DFT results

* Li$_2$Ba$_2$TeO$_6$ [R$\bar{3}$m]: the Bethe-Salpeter equation (on r²SCAN's bands) BSE binding energy of the lowest singlet exciton 0.619 eV, energy of the lowest singlet exciton relative to the lowest triplet 186.9 meV
* rock-salt LiCl: the Bethe-Salpeter equation (on r²SCAN's bands) BSE binding energy of the lowest singlet exciton 1.067 eV, energy of the first bright exciton relative to the lowest singlet exciton 0.000 meV, energy spacing from the lowest singlet exciton (S$_1$) to the first nondark one 0.000 meV, total oscillator strength per unit volume of the lowest-energy bright exciton 43.42 per nm³, lowest bright exciton oscillator strength for optimally polarised light 43.4 per nm³, energy of the lowest singlet exciton relative to the lowest triplet 234.4 meV